Simulation summary

With HSE06, we obtain for Ge3Pb (Cmcm) a density of states within about 0.2 eV of the Fermi level of 0.044 states/eV per atom. With AK13, we obtain for Al4HfO10Ti (Amm2) (remark: doubtful) a mean electron mass of 4.48 electron masses. Calculations on Ba2BeN2 (I4/mmm) (+1.5% uniaxial strain along [100], other dimensions held) with PBEsol+D3(BJ) yield an energy relative to the unstrained cell of 1.461 meV/atom and a uniaxial stress, positive in tension of 1.612 GPa. With rev-vdW-DF2, we obtain for Ag3Pd (Pm-3m) (remark: without LO-TO splitting) a top optical phonon of 184 cm⁻¹. With AM05, we obtain for Au2Bi2CsK2Rb (Pm) (remark: doubtful: it includes the strain energy of another functional's geometry) an energy of formation of -0.36 eV per atom. Calculations on AgAlS2 (P6_3/mmc) with r²SCAN yield a density of 4.202 g/cm³, a mean distance to the nearest neighbour of 2.372 Å, a lattice constant a of 3.530 Å, a lattice constant c of 14.58 Å and a mean distance from the Ag site to its 2 nearest neighbours of 2.360 Å. Experimentally, AgAlS2 (chalcopyrite, I-42d) has a density of 3.94 g/cm³. Calculations on CoF6Sb (R-3) with r²SCAN yield a net moment of 0.36 μB per atom. Calculations on Al6CaPd (P4/mmm) with LAK yield a computed band gap of 0.00 eV. With GGA-PBEsol, we obtain for HgMgPb2Te4 (P2/m) a computed band gap of 0.00 eV. With PET-MAD-S 1.6 (machine-learned potential), we obtain for MgHgZn3Se5 (R3m) an energy of formation of -0.84 eV per atom. With WC, we obtain for C4SiTiV2 (P3m1) a density of states within about 0.2 eV of the Fermi level of 0.533 states/eV per atom. Calculations on GaGdO3 (R-3c) with r²SCANh yield a largest spin moment on one atom of 6.785 μB. Calculations on Mg3Y3PdSi2 (P-62m) with optB88-vdW (remark: doubtful: it includes the strain energy of another functional's geometry) yield an energy of formation of -0.72 eV per atom. With GGA-PBEsol, we obtain for GeO4Sr2 (Fddd) a lowest optical phonon at the zone centre (negative if imaginary) of 68.72 cm⁻¹, a mean lattice thermal conductivity at 300 K of 4.928 W/(m K) and a mean lattice thermal conductivity at 300 K with a single isotope of each element of 4.948 W/(m K). With DSH, we obtain for SSeSn (P2_1/m) a computed smallest direct gap of 2.003 eV. With r²SCAN, we obtain for LuPd2Si2 (I4/mmm) a volume of 16.5 Å³ per atom. With r²SCAN, we obtain for Ga6InP7 (R3m) a lattice constant a of 3.898 Å, a lattice constant c of 67.04 Å, a density of 4.234 g/cm³, a mean distance to the nearest neighbour of 2.369 Å, a shortest distance from Ga to its first shell of neighbours of 2.347 Å and a longest distance from Ga to its first shell of neighbours of 2.380 Å. Calculations on Al2HfO5 (C2/c) with r²SCAN yield a density of 6.390 g/cm³, a mean distance to the nearest neighbour of 1.893 Å, a lattice constant a of 9.600 Å, a lattice constant b of 5.126 Å, a lattice constant c of 7.052 Å and a β of the conventional cell of 110.6 °. Calculations on A-type Gd2O3 with GGA-PBEsol yield an energy of formation of -3.52 eV per atom. Experiment gives Gd2O3 (phase not stated) a formation enthalpy of -3.7635 eV/atom (from heat of combustion of Gd metal, per Gd atom). Calculations on CuInSe4Si (I-4) with GGA-PBEsol yield an elastic constant C13 of 33.30 GPa, an elastic constant C33 of 53.51 GPa, an elastic constant C44 of 30.21 GPa, a Poisson's ratio (Hill average) of 0.280, a longitudinal speed of sound in a polycrystal of 3.562 km/s and a transverse speed of sound in a polycrystal of 1.970 km/s. With HSE06, we obtain for GeIrLa (P-6m2) a volume of 22.4 Å³ per atom. Calculations on CdMg2O3 (P3m1) with ωB97X yield a computed smallest direct gap of 7.361 eV. Calculations on half-Heusler HfPtGe (F-43m) (+1.6% biaxial strain in the (111) plane) with HSE06 yield a computed band gap of 1.30 eV. With PET-OMat-S (machine-learned potential), we obtain for B6Ti2Zr (R-3m) (remark: without LO-TO splitting) a top optical phonon of 857 cm⁻¹.